First-principles data

compound; symmetry; system; functional; remark; result
Sn₃Pt₂S₁₀; C2/m, monoclinic; 2D sheet, 2-layer-thick film; DFT (LDA); doubtful; electron effective mass m* 0.90 m_0
Mg₃SiGe; Pmc2₁, orthorhombic; -; DFT (r2SCAN); -; "density of states within about 0.4 eV of the Fermi energy 0.266 states/eV per atom; mixing energy relative to Mg₃Si₂ and Mg₃Ge₂ in the P4/mbm structure 2.941 meV/atom"
MgCdSSe; Pmn2₁, orthorhombic; (100) surface, slab thickness = 6.2 Å; HSEsol; -; calculated minimum direct energy gap 3.267 eV
Rh₄NiZnIn₂; P4/mmm, tetragonal; Ag at the Zn position (Ag_Zn), 1 out of 4; PBEsol+DMFT; -; "highest long-lived on-site d-electron moment in the paramagnetic (PM) phase 0.762 μB; maximum short-time (τ = 0) d-shell moment 1.161 μB"